First-principles data

## La2Zr2O7 in Fd-3m, ion: O, by: vacancy, directions: 3
a learned potential (on structures that it relaxed and DFT didn't) results
E_m(V_O) for 3D percolation (MLIP): 0.75 eV